crystal; symmetry; functional; rigidity modulus [GPa]; Young's modulus E [GPa]
Cu7Sn6; R32; r²SCAN; 46; 118
Hf4Si3As5; P-42m; r²SCAN; 83; 206
hexagonal FeB₃; P6₃/mmc; r²SCAN; 183; 423
triclinic NaTl₃Cr₂V₂Cl₁₂; P1; r²SCAN; 5; 14
orthorhombic Hf₃N₄; Imma; GGA-PBEsol; 91; 240
orthorhombic Li₃Au₅; Cmmm; r²SCAN; 20; 56
tetragonal CaInTe₂; P4/mmm; r²SCAN+rVV10; 20; 53
dehydroxylated pyrophyllite (Al₂Si₄O₁₁); P1̄; r²SCAN+D4; 37; 90
monoclinic MgNb₂O₆; C2/m; GGA-PBEsol; 47; 123
rhombohedral Sr₃Ni₂O₆; R3̄c; r²SCAN; 71; 181
NbReO6; P21; r²SCAN+rVV10; 57; 136
hexagonal Y₃Zr₂Sn₃; P6₃/mcm; r²SCAN; 53; 132
FeSi-type PdAl; -; r²SCAN; 74; 192
monoclinic InGa₃(BO₃)₄; C2/c; r²SCAN+rVV10; 88; 230
marcasite-type RuSb₂; -; r²SCAN+rVV10; 90; 220
cubic Sm₃Ni₃Sb₄; I4̄3d; r²SCAN; 35; 92
orthorhombic Tb₂Fe₂NiSi₅; Ibam; r²SCAN; 87; 214
La2Co14B; P42/mnm; r²SCAN; 54; 143
rhombohedral NaPO₃NH₃; R3̄; r²SCAN+rVV10; 18; 47
orthorhombic Mg₃TeO₆; Pna2₁; r²SCAN; 60; 157
Tl(IO3)(SeO4); P-1; r²SCAN+rVV10; 13; 32
cubic CoAl₂; Fm3̄m; r²SCAN; 55; 145
tetragonal RhAl₂; I4/mmm; r²SCAN; 54; 147
tetragonal LiRh₂Si₂; P4/mbm; r²SCAN; 77; 201